magnesium titanate (space group P-1) by r2SCAN + spin-orbit coupling -> valence spin splitting 0.00 meV, valence spin splitting coefficient α 0.00 eV Å, conduction spin splitting 0.00 meV, conduction spin splitting coefficient α 0.00 eV Å
Hf2CoIr2CuGa2 (space group P-4m2) by r²SCAN -> energy of formation -0.64 eV/atom
Zn4Li3NaF12 (space group Im-3) by r²SCAN -> nearest neighbours (Li–F) 1.96 Å, nearest neighbours (Zn–F) 2.02 Å, nearest neighbours (Na–F) 2.69 Å
Ga4Au3RhY2 (space group P-4m2) by r²SCAN -> resistivity times mean free path along worst axis 17.1 ×10⁻¹⁶ Ω m²
ordered V3Sn0.5Si0.5 (space group Pm-3) by r²SCAN -> log moment slope with log volume 0.08, hydrostatic bulk modulus 186 GPa
PuLiCsBr5 (space group C2/c) by r2SCAN+U -> energy above hull 40 meV/atom, density 4.16 g/cm³
Sc11Ir4Sn9 (space group Cmmm) by r²SCAN -> mean Bader charge (Sc) 1.45 e, mean Bader charge (Ir) -1.93 e, mean Bader charge (Sn) -0.92 e
ordered HfGa0.75Al0.25 (space group Pmm2) by r²SCAN -> states at Fermi level with spin-orbit coupling 0.49 per eV per atom
FeSi2O6 (space group C2/c) by HSE06 -> computed band gap 2.77 eV
Ca2Ag4In3 (space group P-3m1) by r²SCAN -> permittivity at 633 nm (ε1) -19, permittivity at 633 nm (ε2) 17
Zn3Au6Ca2 (space group R-3c) by r²SCAN -> interband ε2 (3 eV) 5.2, interband ε2 (5 eV) 5.6
PtIrFe2 (space group I4/mmm) by r²SCAN -> interband ε2 (3 eV) 23, interband ε2 (5 eV) 7.2